r²SCAN gives CeFe2P2 (space group I4/mmm) a Re ε_r at 633 nm wavelength of -0.39 and an imaginary part of the dielectric function at 633 nm of 20.